Computed values

r²SCAN predicts that an O atom (bonded to 1 In and 2 Ga at 1.86 to 2.20 Å) in amorphous mixed oxide of indium, gallium and zinc in the atomic proportions 2:3:1 (sample 6, generated by quenching, no defect introduced) (remark: such values missed their lab check; a learned potential made the glass) has a quadrupole coupling C_Q of ¹⁷O of 5.84 MHz and a field-gradient asymmetry η of 0.36.
RPBE//r2SCAN+rVV10 predicts that the reaction SiHCl3(g) → SiHCl2* + Cl* (dissociative adsorption; SiHCl2 goes to the Ge atom and Cl to the Sn atom) at neighbouring atoms of two dimers in one row (bare Ge and bare Sn) on otherwise H-covered Ge(001)-2×1 (2.56 nm² cell) (remark: r2SCAN+rVV10 missed its lab check on barriers) has an activation barrier (from the adsorbed state) of 0.42 eV, a transition-state energy (relative to the separated reactants) of 0.80 eV, a reverse barrier of 1.40 eV and an overall barrier (largest rise from any state to a later one) of 0.80 eV.
r2SCAN on HSE06 geometries gives an Au-for-Al substitution (Au_Al) in aluminium nitride (AlN) (charge +1, spin 3/2, about C3v symmetry, nucleus: N with 4 Al at 1.89 to 1.93 Å, 3.07 Å from the atom with the most spin) a quadrupole coupling eQVzz/h of ¹⁴N of 0.18 MHz and a net spin on the atom (in its Voronoi cell) of 0.036 electrons.
r2SCAN molecular dynamics gives a recoiling Ga atom in gallium(III) antimonide (GaSb) (space group F-43m, no. 216) (individual trajectory, 144-atom cell, T = 0 K, struck atom bound to 4 Sb atoms and given 6.31 eV of kinetic energy, directed about 3° from [-1-1-1] and 68° from the direction of a bonding partner, Sb atom 4.5 Å forward along the recoil axis at a lateral offset of 2.3 Å) a potential energy over the perfect crystal's (at 5.19 fs) of 0.15 eV, a potential energy over the perfect crystal's (at 7.91 fs) of 0.30 eV, a potential energy over the perfect crystal's (at 13.47 fs) of 0.68 eV, a potential energy over the perfect crystal's (at 19.22 fs) of 1.05 eV, a potential energy over the perfect crystal's (at 28.25 fs) of 1.54 eV and a potential energy over the perfect crystal's (at 41.08 fs) of 2.15 eV.
HSE06//r2SCAN+rVV10 predicts that the removal of one surface atom as SrBr2(g) on tetragonal SrTiO3(001) with a TiO2 top layer, originally bare, after O-to-Br substitution of 5.0 O per nm² at 2 Br per replaced O (cell area 1.21 nm²) (remark: not checked against measurements; a rebuilt layer, which a real surface needn't reach; an upper bound) has a removal energy (at the easiest site found, with any ligands taken from the surface) of 1.54 eV.
r2SCAN with a full core hole predicts that an O atom (neighbours In at 2.08 Å (which has 5 O), Zn at 2.11 Å (4 O), In at 2.20 Å (5 O), In at 2.36 Å (6 O); 2.85 Å from the defect) at an O vacancy (charge 0; the missing O was bonded to 2 In and 1 Zn; nearest metals Zn at 1.7 Å, In at 2.1 Å, In at 2.5 Å, Zn at 2.7 Å and In at 3.0 Å) in amorphous In-Zn mixed oxide with a molar In-to-Zn ratio of 5:1 (spectral broadening 1 eV, measured ZnO peak used as the energy calibration standard) (remark: not checked against measurements; a learned potential made the glass; it may ionize in a larger cell) has a peak cross-section of the O K-edge absorption (1st of 3 peaks) of 1.24 Mb, a peak cross-section of the O K-edge absorption (2nd of 3 peaks) of 0.58 Mb and a peak cross-section of the O K-edge absorption (3rd of 3 peaks) of 0.38 Mb.
HSE06 on r2SCAN geometries predicts that a Ga atom (bonded to 4 O; 3.95 Å from the defect) (the lower in coupling of 2 such) at interstitial H (charge -1; as a hydroxyl; nearest metals Ga at 2.5 Å, In at 2.7 Å, Ga at 3.1 Å, In at 3.2 Å and Ga at 3.2 Å) in amorphous In-Ga mixed oxide with a molar In-to-Ga ratio of 1:2 (remark: such values missed their lab check; a learned potential made the glass; the structure isn't a minimum in HSE06; metals trap two of the electrons, and in HSE06 such forms are almost never as stable as charge +1; includes a lasting rearrangement of the glass) has a quadrupole coupling C_Q of ⁷¹Ga of 14.1 MHz.
collision-limit rate theory on PBE0-D3(BJ)//ωB97X-D3(BJ) predicts that the gas-phase protolysis HfH3Cl + H2 → HfH4 + HCl (remark: the same calculation in ωB97M-V missed its lab check on rates; no saddle was found, and the real rate may be far lower) has a log10 of an upper bound on the rate constant in cm³ molecule⁻¹ s⁻¹ (100 °C, high-pressure limit) of -38.5, a log10 of an upper bound on the rate constant in cm³ molecule⁻¹ s⁻¹ (200 °C, high-pressure limit) of -32.2, a log10 of an upper bound on the rate constant in cm³ molecule⁻¹ s⁻¹ (300 °C, high-pressure limit) of -28.2 and a log10 of an upper bound on the rate constant in cm³ molecule⁻¹ s⁻¹ (400 °C, high-pressure limit) of -25.3.
r2SCAN molecular dynamics predicts that one impact of a neutral 25 eV N atom on clean (100) surface of silicon with buckled dimers in a p(2×2) arrangement (normal incidence, impact parameters 1.79 Å to top-layer Si and 0.84 Å to Si at depth 1.4 Å, slab at 0 K, depth measured from the topmost host atom, positive inward) (remark: one trajectory, not a mean) has a kinetic energy of the projectile (at 0.5 fs) of 25.05 eV, a kinetic energy of the projectile (at 3.9 fs) of 25.14 eV, a kinetic energy of the projectile (at 7.3 fs) of 25.49 eV, a kinetic energy of the projectile (at 10.6 fs) of 26.29 eV, a kinetic energy of the projectile (at 13.9 fs) of 27.86 eV and a kinetic energy of the projectile (at 17.1 fs) of 27.47 eV.
GGA-PBEsol predicts that cadmium monosulfide (CdS) (space group F-43m, no. 216) (tensile loading in the [111] direction, uniaxial stress state) (remark: not checked against measurements) has an engineering tensile strain at the peak stress of 17.5 %.
DD-r2SCAN predicts that C on O's site next to La on Hf's site in HfZrO4 (space group Pc) (an ordered alloy, in its lowest form at each charge) (remark: the pair may not be bound; not checked against measurements) has a lowest principal value of the elastic dipole (positive if it expands the crystal) (charge -3, Fermi level at the valence band top) of 24.9 eV, a middle principal value of the elastic dipole (positive if it expands the crystal) (charge -3, Fermi level at the valence band top) of 38.0 eV and a highest principal value of the elastic dipole (positive if it expands the crystal) (charge -3, Fermi level at the valence band top) of 45.4 eV.
HSE06+D3(BJ) gives interstitial O near the interface of amorphous HfO2 on monolayer MoS2 (0.1 Å into the monolayer MoS2 from interface 1, bonded to 1 S at charge 0, bonded to 1 H + 1 Hf at charge -2, Fermi level at the VBM of monolayer MoS2, against O2 molecules) (remark: one site in one model; not checked against measurements) a formation energy (charge 0) of -0.83 eV and a formation energy (charge -1) of 1.20 eV.
r2SCAN on HSE06 geometries gives a N-for-O substitution adjacent to a N-for-O substitution (N_O–N_O) in A-type lanthanum sesquioxide (charge +1, spin 1/2, on the O site with 6 La at a mean 2.73 Å and the O site with 4 La at a mean 2.39 Å, about Cs symmetry, nucleus: N with 1 N at 1.36 Å and 3 La at 2.34 to 2.50 Å, part of the defect, 1.36 Å from the atom with the most spin) (remark: this charge is never the stable one; in a test radical the isotropic part was over 25% off the all-electron value) an isotropic ¹⁴N hyperfine coupling a of 18.9 MHz and an axial ¹⁴N hyperfine coupling b (A∥ = a + 2b) of 18.3 MHz.
r2SCAN+rVV10 gives the etch step (*Ge)SiH3 + HF(g) → *GeH + SiH3F(g) (HF breaking the last Si-Ge back bond) on Ge(111) with a monolayer of H (one on each outermost Ge atom) (in-plane cell area of 1.25 nm²) (remark: its k-points omit Γ, so the gap may be too wide) a lowest unoccupied level of the slab (after the step, with any gaseous product gone, relative to vacuum) of -3.20 eV.
HSE06 on r2SCAN geometries gives a Zn atom (neighbours O at 1.99, 2.08, 2.11 and 2.20 Å; H at 1.62 Å; nearest metal Zn at 3.05 Å; 1.62 Å from the defect) at an O vacancy holding two H (charge 0; as two H on metals; the missing O was bonded to 1 In and 3 Zn; nearest metals Zn at 1.8 Å, In at 1.8 Å, Zn at 2.2 Å, Zn at 2.7 Å and In at 3.2 Å) in amorphous In-Zn mixed oxide with a molar In-to-Zn ratio of 1:2 (remark: such values missed their lab check; a learned potential made the glass) a quadrupole coupling C_Q of ⁶⁷Zn of -22.8 MHz and a field-gradient asymmetry η of 0.74.
rev-vdW-DF2 predicts that atomic I adsorbed on Ir(111) precovered with 2.5 Me-amd per nm² (1.61 nm² cell, Me-amd: N,N'-dimethylacetamidinate) (remark: this method missed its lab check on clean surfaces) has an adsorption energy (negative if bound) of -2.98 eV.
optB86b-vdW on r2SCAN geometries predicts that a Mg-for-Si substitution (Mg_Si) in iridium monosilicide (IrSi) (space group Pnma, no. 62) (rich limits from the elemental reference phases or the onset of spontaneous vacancy formation, neglecting secondary compound phases) (remark: not checked against measurements) has a solution energy (Ir-rich, Mg from bulk Mg) of 0.15 eV and a solution energy (Si-rich, Mg from bulk Mg) of 1.44 eV.
r²SCAN gives F trapped at a vacancy of Mo in molybdenum hemicarbide (Mo2C) (space group Pbcn, no. 60) (remark: not checked against measurements) a log10 of the vacancies per host atom needed to trap half of the F (100 °C) of -31.2, a log10 of the vacancies per host atom needed to trap half of the F (400 °C) of -17.2 and a log10 of the vacancies per host atom needed to trap half of the F (800 °C) of -10.7.
DD-PBE0 on HSE06 geometries predicts that a Cr-for-Ga substitution (Cr_Ga) in gallium monophosphide (GaP) (charge 0, spin 3/2, about C3v symmetry, nucleus: P with 3 Ga at 2.35 to 2.38 Å and 1 Cr at 2.36 Å, 2.36 Å from the atom with the most spin, mean of 3 alike) (remark: the isotropic part lacks core polarization) has an isotropic ³¹P hyperfine coupling a of -50.6 MHz and an axial ³¹P hyperfine coupling b (A∥ = a + 2b) of -11.3 MHz.
r²SCAN predicts that a Zn atom (bonded to 4 O; 2.52 Å from the defect) at interstitial H (charge +1; as a hydroxyl; nearest metals Zn at 2.3 Å, Ga at 2.4 Å, Zn at 2.5 Å, Ga at 2.7 Å and Ga at 3.2 Å) in amorphous Ga-Zn oxide (Ga:Zn = 2:1) (remark: such values missed their lab check; a learned potential made the glass; includes a lasting rearrangement of the glass) has a quadrupole coupling C_Q of ⁶⁷Zn of 28.5 MHz and a field-gradient asymmetry η of 0.36.
LAK on r2SCAN geometries predicts that an O atom (neighbours Ga at 1.85 Å (which has 4 O), Ga at 1.87 Å (4 O), Zn at 1.92 Å (3 O); 2.66 Å from the defect) at an O vacancy holding one H (charge +1; as H on metal; the missing O was bonded to 2 In, 1 Ga and 1 Zn; nearest metals Zn at 2.0 Å, In at 2.2 Å, In at 2.3 Å, Ga at 2.5 Å and In at 3.3 Å) in amorphous mixed oxide of indium, gallium and zinc in the atomic proportions 1:2:1 (remark: such values missed their lab check; a learned potential made the glass) has a quadrupole coupling C_Q of ¹⁷O of 4.21 MHz and a field-gradient asymmetry η of 0.83.
HSE06 ΔSCF on r2SCAN+rVV10 geometries gives a Si atom (in Cl5Si2; bonded to 3 Cl and Si) of reacted Si2Cl6 (split into Cl5Si2 (on As) and Cl (on Ga)) on bare In0.5Ga0.5As(110) (coverage 0.69 per nm²) (remark: not checked against measurements; the alloy is an ordered stand-in; other products may be lower) a core-level Si 2p3/2 binding-energy shift (relative to Si bonded to 3 Cl and Si in gaseous Si2Cl6) of -1.36 eV.
optB86b-vdW gives a stack of α-In2Se3 (fourfold side down), α-In2Se3 (fourfold side down) and α-In2Se3 (fourfold side up) (bottom to top) in AbBcA BcCaB CbAaC stacking (sites lettered from the bottom, anions in capitals) (remark: not checked against measurements; rough, as the gap is nearly or fully closed; sensitive to the choice of valence shells) an interlayer binding energy (per interface) of 20.28 meV/Å².
RPBE//rev-vdW-DF2 predicts that the elementary step RuCl4(ads) + H(ads) → RuCl3(ads) + HCl(ads) on Al-terminated RuAl(100) at a precoverage of 16.7 H nm⁻² (A = 1.07 nm²) (remark: the layer rearranges into a higher form than its reference, and a lower one may exist; it may split as it lands; the barrier may be too high, as the path starts above the reactants' lowest state; only an estimate, as no saddle converged; further bonds break past the saddle) has an activation barrier from the separately adsorbed reactants of 4.05 eV.
PBEsol on r2SCAN geometries predicts that the recoil ejection of MoCl from the surface of ML MoS2:Cl (Cl in place of S, 1.4 per nm²) (outward-normal kick to the whole MoCl group incl. shared ligands, 5 Mo-S and 2 Cl-Mo bonds to the surface, Mo 1.77 Å below the highest atom, 1.40 nm² cell, 0 K) (remark: not checked against measurements) has a frozen-atom removal energy (to take neutral MoCl far away with every atom frozen) of 12.44 eV.
r²SCAN gives vacancy-mediated migration of Co in niobium disilicide (NbSi2) (space group P6222, no. 180) (at a Nb lattice site with a paired Nb vacancy, rich limits bounded by the pure elements or by spontaneously forming vacancies, no competing compounds included) (remark: this method missed its lab check; an upper bound; diffusion in real samples may be far faster) an activation energy of diffusion with equilibrium vacancies (Nb-rich) of 8.36 eV and an activation energy of diffusion with equilibrium vacancies (Si-rich) of 6.76 eV.
r2SCAN molecular dynamics gives the recoil ejection of MoS from the surface of molybdenum (110) (clean starting surface, added sulfur coverage 7.2 nm⁻²) (MoS kicked as a unit along the outward surface normal, shared ligands included, bound by 10 Mo-Mo, 1 Mo-S and 3 S-Mo bonds, Mo 1.72 Å below the topmost atom, 0.84 nm² supercell, T = 0 K, one 11.58 eV recoil trajectory) a gain in potential energy (at 134.19 fs) of 9.26 eV, a gain in potential energy (at 167.7 fs) of 9.40 eV, a gain in potential energy (at 205.92 fs) of 9.48 eV and a gain in potential energy (at 244.14 fs) of 9.94 eV.
GGA-PBEsol predicts that antipolar orthorhombic (Pbca) Hf0.25Zr0.75O2 with Gd on 12.5% of the cation sites and compensating vacancies on 3.12% of the O sites (stress-free, one quasi-random Zr21Hf7Gd4O62 cell) (remark: not checked against measurements; the polar phase is strongly distorted; a more distorted form of the stress-free polar phase is lower) has an energy relative to the polar Pca21 phase of -20.8 meV per formula unit.
rev-vdW-DF2 predicts that the reaction WCl6(g) + 3 chd(g) → W(s) + 3 C6H6(g) + 6 HCl(g) (chd: 1,3-cyclohexadiene) (remark: this method missed its lab check, putting depositions too far uphill) has an electronic reaction energy of 0.71 eV, a reaction free energy with each gas at 1 bar (200 °C) of -3.07 eV, a reaction free energy with each gas at 1 bar (300 °C) of -3.74 eV and a reaction free energy with each gas at 1 bar (400 °C) of -4.41 eV.
GGA-PBEsol predicts that the band of the Si-O stretch of OH bonded to Si (mixed with the bend of CH bonded to two C and Hf; the lower in wavenumber of 2 such; 2 modes per cell) at the reacting site after the step O-H* + HfCp(NMe2)3 → O-Hf(C5H5)(NMe2)2* + HNMe2 on α-cristobalite SiO2(101) surface with 4.9 single silanol groups per nm² (simulation cell of 1.6 nm²) (remark: not checked against measurements; the product may have lower forms; rough, from few k-points) has an infrared intensity (per cell, summed over both in-plane directions) of 160 km/mol.
DD-PBE0 on HSE06 geometries predicts that a Sc-for-Ga substitution adjacent to a Li-for-Ga substitution (Sc_Ga–Li_Ga) in gallium mononitride (GaN) (charge -1, spin 1/2, about C1 symmetry, nucleus: N with 3 Ga at 1.94 to 1.95 Å and 1 Li at 2.36 Å, with the most spin) has an isotropic ¹⁴N hyperfine coupling a of 25.9 MHz, an axial ¹⁴N hyperfine coupling b (A∥ = a + 2b) of 35.0 MHz, a quadrupole coupling eQVzz/h of ¹⁴N of 4.03 MHz and a net spin on the atom (in its Voronoi cell) of 0.749 electrons.
harmonic transition-state theory on rev-vdW-DF2 predicts that the decomposition of NH3* into NH2* and H* over Rh(111) with MeCp preadsorbed at 1.9 × 10¹⁴ cm⁻² (A = 1.57 nm²) (remark: this method missed its lab check on clean surfaces' barriers) has a log10 of the forward rate constant in s⁻¹ (200 °C) of 1.7, a log10 of the forward rate constant in s⁻¹ (300 °C) of 3.7, a log10 of the forward rate constant in s⁻¹ (400 °C) of 5.1, a log10 of the backward rate constant in s⁻¹ (300 °C, per site at unit coverages) of 4.1 and a log10 of the reaction probability per collision from the gas (300 °C, if the layer doesn't block it) of -4.8.